DFT results

At the PBEsol level, InGaSc2O6 [Cm] shows a static dielectric constant of 16.1.